Computed values

- AgH₃NBr [P2₁/m], Hg_{Ag}, 1 in 8: optB88-vdW (remark: doubtful: it includes the strain energy of another functional's geometry) substitutional energy 0.89 eV
- SrAuIn₂Ge [I4mm], Y_{Sr}, 1 in 5: N12 (remark: doubtful: it includes the strain energy of another functional's geometry) substitutional energy 0.36 eV
- In₂GaAs₂Sb [P1], Zn_{Ga} (next to 3 As and 1 Sb), 1 in 6: LDA (remark: doubtful: it includes the strain energy of another functional's geometry) substitutional energy 0.43 eV
- In3Ga2PSb4 [R3m], Bi substituting for Sb (site 2 of 4), 1 in 16: r2SCAN+SOC (remark: doubtful: it includes the strain energy of another functional's geometry) substitutional energy 0.44 eV
- thortveitite-type In₂Si₂O₇, Rh_{In}, 1 in 8: SevenNet-l3i5 (machine-learned potential) substitutional energy 3.55 eV
- Cu3Au-type Pt₃Sn, Zn_{Pt}, 1 in 24: LDA (remark: doubtful: it includes the strain energy of another functional's geometry) substitutional energy 0.09 eV
- LaAg₄Zn [F-43m], Sr_{La}, 1 in 4: HSE06 substitutional energy 0.41 eV
- Ca2RuSi2 [C2/m], Ga substituting for Si (3-fold site), 1 in 12: SevenNet-l3i5 (machine-learned potential) substitutional energy 0.63 eV
- Ti₄CoAl₃ [Cm], Ir_{Co}, 1 in 5: vdW-DF-C09 (remark: doubtful: it includes the strain energy of another functional's geometry) substitutional energy -1.08 eV
- ZrSe₃ [P2₁/m], Co_{Se} (site 2 of 3), 1 in 24: r2SCAN+rVV10 (remark: doubtful) substitutional energy 1.16 eV
- Ca₃Au₄Sn [R-3m], In_{Au} (14-fold site), 1 in 16: PBEsol substitutional energy 0.62 eV
- Ti₂Ru₃Ga [P-3m1], In_{Ga}, 1 in 6: PBEsol substitutional energy 1.19 eV
- Rb₄CdZnSn₂ [C2/m], In_{Zn}, 1 in 4: PBEsol substitutional energy -0.05 eV
- HfPt2S3Se3, Te substituting for S (site 2 of 3) in a sheet, 1 in 9: r2SCAN substitutional energy -0.06 eV
- fluorite-type CoSi2 [Fm-3m], Cr substituting for Co, 1 in 8: r2SCAN substitutional energy 2.30 eV
- cubic CaSiO3 perovskite [Pm-3m], V substituting for Si, 1 in 8: r2SCAN substitutional energy 0.89 eV